Calculated properties

crystal  case  method  remark  result
interstitial C at the asymmetric 35.4° grain boundary (1 -4 1)/(-11 -4 5) (Σ27) in fcc Ir  site ranked 1 of 148 from the most stable by a learned potential, 1.06 solute atoms per nm²  PBEsol + Landauer transport  the same calculation in r2SCAN missed its lab check on pure metals' clean boundaries  specific resistance added to the clean boundary's 0.026 fΩ m²; specific resistance 0.637 fΩ m²; mean electron reflection probability (incident from the (1 -4 1) grain) 57.0 %; mean electron reflection probability (incident from the (-11 -4 5) grain) 56.3 %; Landauer conductance per area 0.8892 ×10¹⁵ S/m²
H at the Σ11 (332)[1-10] STGB in fcc Cu  interstitial site, solute coverage 0.83 atoms/nm²  r²SCAN + Landauer transport  this method missed its lab check on pure metals' clean boundaries; may not be converged  specific resistance added to the clean boundary's 0.017 fΩ m²; specific resistance 0.199 fΩ m²; mean electron reflection probability 18.3 %; Landauer conductance per area 0.9166 ×10¹⁵ S/m²
Ni at the Σ3 (112)[1-10] symmetric tilt grain boundary in fcc Al  interstitial, 2.56 solute atoms per nm²  r²SCAN + Landauer transport  this method missed its lab check on pure metals' clean boundaries; the solute changed the boundary's structure; may not be converged  specific resistance added to the clean boundary's 0.142 fΩ m²; specific resistance 0.480 fΩ m²; mean electron reflection probability 40.5 %; Landauer conductance per area 0.8428 ×10¹⁵ S/m²
Cl at the Σ9 (114)[1-10] symmetric tilt grain boundary in bcc W  interstitial, 2.35 solute atoms per nm²  PBEsol + Landauer transport  the same calculation in r2SCAN missed its lab check on pure metals' clean boundaries; may not be converged  specific resistance added to the clean boundary's 0.37 fΩ m²; specific resistance 1.60 fΩ m²; mean electron reflection probability 60.3 %; Landauer conductance per area 0.3774 ×10¹⁵ S/m²